compound & case & method & remark & solute segregation energy, referenced to a substitutional site in bulk Al (negative values favour segregation) [eV] \\
\hline
Mg at the Al Σ3 (112)[1-10] symmetric tilt GB (fcc) & Al-site substitution at the site of greatest compression, GB area per solute 0.78 nm² & r²SCAN & this method missed its lab check & 0.00 \\